Calculated properties

## shorted parallel-plate capacitor made of (0001)-oriented WZ Al0.67Sc0.33N and (111)-oriented, titanium-terminated TiN electrodes, 8 cation planes thick, ordered alloy with zigzag chains of the rarer cation, rock-salt TiN strained to fit the film, abrupt single-domain model, polarized from bottom to top, with one added H atom in the layer of cation plane 6 from the bottom, one per 55 Å², neutral cell, planes counted from the interface that the polarization points away from
r2SCAN+rVV10 results
remark: not checked against measurements; the electrode is strained by up to 5.6%
ΔE_band relative to EF at cation plane no. 7 (defective − defect-free): -0.49 eV
ΔE_band relative to EF at cation plane no. 8 (defective − defect-free): -0.24 eV